With DFT (r2SCAN), we obtain for Li3LuS3 (space group R-3) a volume of 18.6 Å³ per atom.
With r2SCAN+rVV10, we obtain for full-Heusler BiAuSr₂ a volume of 30.9 Å³ per atom.
With DFT (r2SCAN), we obtain for Sn₆Fe₆Hf (space group P6/mmm) a volume of 17.0 Å³ per atom.
Calculations on AlSrGe₃ (space group I4mm) with DFT (r2SCAN) yield a volume of 22.1 Å³ per atom.